Simulation summary

AgSn2 in Pnnm by r²SCAN-L => density of states within about 0.2 eV of the Fermi energy 0.394 states/eV per atom
CoGe2 in Fm-3m by LAK => volume per atom 15.2 Å^3/atom